| Crystal | Symmetry | Functional | Computed band gap E_g [eV] |
|---|---|---|---|
| MgHfMn₂ | I4/mmm, no. 139 | r²SCAN | 0.00 |